Computed values

At the DFT (r2SCAN) level, K5GeO3(NH)(NH2) (P-1) shows a net spin moment of 0.00 μB/atom. At the DFT (r2SCAN) level, MgTeO3 (R-3) shows a net spin moment of 0.00 μB/atom. According to DFT (r2SCAN), Sc6Si (C2/m) has a net spin moment of 0.00 μB/atom. According to r²SCAN+rVV10, In2TeS5 (P3m1) has a net spin moment of 0.00 μB/atom. At the DFT (r2SCAN) level, La4Mn3ZnSi4B12 (C222) shows a net spin moment of 0.00 μB/atom. According to r²SCAN+rVV10, Ru2AgP3 (Pm) (remark: the magnetic order is undecided) has a net spin moment of 0.01 μB/atom. According to DFT (PBEsol), MnP (Pnma) (remark: the magnetic order is undecided) has a net spin moment of 0.00 μB/atom. Experiment gives MnP (Pnma) a saturation moment per atom of 0.65 μB (saturation moment per Mn atom). According to r²SCAN+rVV10, HfMoO5 (Pbcn) has a net spin moment of 0.00 μB/atom. According to DFT (r2SCAN), ZnMo2O6 (P1) has a net spin moment of 0.00 μB/atom. At the DFT (r2SCAN) level, rock-salt TaC shows a net spin moment of 0.00 μB/atom. At the DFT (r2SCAN) level, Cu2RuO3 (C2/m) shows a net spin moment of 0.33 μB/atom. According to r²SCAN+U+rVV10, W2MoO7 (P-1) has a net spin moment of 0.40 μB/atom. According to DFT (r2SCAN), BaHfTe2 (P63/mmc) has a net spin moment of 0.00 μB/atom. At the DFT (PBEsol) level, CoPd2In3 (P-3m1) (remark: the magnetic order is undecided) shows a net spin moment of 0.00 μB/atom. According to r²SCAN+rVV10, LaMg2MnGaP4 (Cm) has a net spin moment of 0.00 μB/atom. At the DFT (r2SCAN) level, BiPt2O4 (I41/a) shows a net spin moment of 0.00 μB/atom. According to DFT (r2SCAN), Cr3AlC2 (P63/mmc) has a net spin moment of 0.39 μB/atom. At the DFT (r2SCAN) level, PtInSi2 (P-1) shows a net spin moment of 0.00 μB/atom. At the r²SCAN+U level, Ni2MnF6 (P42/mnm) shows a net spin moment of 0.00 μB/atom. At the r²SCAN+rVV10 level, CdCr2Te4 (Fd-3m) shows a net spin moment of 0.86 μB/atom. According to DFT (r2SCAN), Fe7Al4Ge6 (Im-3m) has a net spin moment of 0.57 μB/atom. According to DFT (r2SCAN), AuAlSi2 (Pm) has a net spin moment of 0.00 μB/atom. According to DFT (r2SCAN), Rb3Ag3Bi2 (R-3m) has a net spin moment of 0.00 μB/atom. According to DFT (r2SCAN), Zr2Zn2Sn (Pmmm) has a net spin moment of 0.00 μB/atom.